Calculated properties

Calculations on C5H9NO3S (P1) with optB86b-vdW yield a conduction-band effective mass of 3.32 m_0.

Calculations on Mn3AlTe6 (Pm) (P = 4.5 GPa) with PBEsol+DMFT yield a largest local d moment surviving at long times in the paramagnet of 3.449 Bohr magnetons and a largest instantaneous d-shell magnetic moment of 3.616 Bohr magnetons.

With PET-OMat-S (machine-learned potential), we obtain for AlB2-type TaB2 (P6/mmm) (+3.6% shear, axes [0001] and [11-20]) an energy relative to the unstrained structure of 8.448 meV per atom and a shear stress σs of 8.056 GPa.

With PET-MAD-S 1.6 (machine-learned potential), we obtain for Sr2AuZn (P2_1/m) (-0.75% biaxial strain parallel to (001)) a V/N of 29.9 A^3/atom.

With AM05, we obtain for Cd4HgO5 (C2/m) (+1.2% biaxial strain parallel to (001)) (remark: doubtful: the average over energy may be far from the value at the Fermi level itself, and can even change the other way) a D(E) averaged from about 0.2 eV below to about 0.2 eV above EF of 0.259 states/eV per atom.

Calculations on V5S6 (P-31c) with PBEsol+DMFT yield a largest local d moment surviving at long times in the paramagnet of 0.696 Bohr magnetons, a largest instantaneous d-shell magnetic moment of 1.971 Bohr magnetons and a quasiparticle mass enhancement of 1.615.

Calculations on C12H8Br2AgN4 (P-1) (on the lattice of C12H8Br2CuN4) with N12 (remark: doubtful: a missing or small moment may come from starting with too little spin, or none) yield a D(E) averaged from about 0.4 eV below to about 0.4 eV above EF of 0.104 states/eV per atom.

With HSE06, we obtain for VCu (P4/mmm) (in the VNi lattice) a D(E) averaged from about 0.2 eV below to about 0.2 eV above EF of 0.682 states/eV per atom and an avg. Fermi velocity vF of 5.219 10⁵ m/s.

Calculations on MgCu4Sn-type MgYNi4 with mBEEF yield a D(E) averaged from about 0.2 eV below to about 0.2 eV above EF of 0.652 states/eV per atom.

With LDA, we obtain for Sn6S2PoTe3 (C2/m) a calculated band-gap energy of 0.00 eV.

With PBEsol, we obtain for Y4Hf3Ti3O18 (Cm) (remark: doubtful) a harmonic mean of the directional hole effective masses of 1.382 m_0.

With optB88-vdW, we obtain for Sr3Bi2Se4Te2 (R-3m) a V/N of 32.2 A^3/atom.

Calculations on ZrTiVTe6 (Cm) with HSE06+D3(BJ) (remark: not the ground state) yield a calculated band-gap energy of 0.00 eV.

Calculations on C17H15NO4 (P1) (P = 6 GPa) with BEEF-vdW yield a calculated minimum direct band gap of 2.141 eV.

Calculations on YNiIn (P-62m) with LDA (VWN) yield a D(E) averaged from about 0.2 eV below to about 0.2 eV above EF of 0.804 states/eV per atom.

Calculations on Cd5ZnSe5Te (P3) with r2SCAN yield a harmonic mean of the directional hole effective masses of 0.271 m_0.

Calculations on InSe (C2/m) (-1% axial strain in the [100] direction) with HSE06+D3 yield a calculated band-gap energy of 1.84 eV. Experiment gives unstrained InSe (γ (InSe-I)) a band gap of 1.27 eV (298 K).

With r2SCAN, we obtain for Mg2YAsO6 (R3) (R3 ordering, 54% unlike pairs) a V/N of 10.5 A^3/atom.

Calculations on CsAgO (I4/mmm) (in the CsAuO lattice) with HSE06 yield a calculated minimum direct band gap of 2.747 eV, a VRH shear modulus G of 8.74 GPa, a polycrystalline Young's modulus (Hill) of 23.33 GPa, a second-order elastic constant C11 of 40.23 GPa, a second-order elastic constant C12 of 16.42 GPa and a second-order elastic constant C13 of 14.85 GPa.

Calculations on Pb3MgS4 (Cmmm) with evGW0@PBEsol yield a calculated band-gap energy of 0.76 eV.

With PBEsol0, we obtain for HP1-SiS2 a calculated band-gap energy of 4.94 eV.

With r2SCAN+rVV10, we obtain for GeH3BCl5NSi (P21/m) a calculated minimum direct band gap of 5.543 eV.

With HSE06, we obtain for Hf5C4N (R-3m) a formation enthalpy of -1.25 eV per atom.

With PBEsol, we obtain for PbCd2Se2Te (P3m1) a D(E) averaged from about 0.2 eV below to about 0.2 eV above EF of 0.091 states/eV per atom.